Simulation summary

Formula  Symmetry  Case  Functional  Remark  Result
zinc blende Al0.83Sc0.17N with Ga on 50% of the cation sites  -  stress-free, one quasi-random Ga24Al16Sc8N48 cell  r2SCAN+rVV10  -  volume/cation 22.93 Å3
CuAu-ordered GaAlAs2  P-4m2  Mg_{i}, ordered structure, atoms exchanged with the bulk elements  r2SCAN with HSE06 band edges  a lower state may be missing; not checked against measurements  ΔH_f (E_F = E_VBM + E_g/2) 1.28 eV; defect charge state q (E_F at midgap) 2 e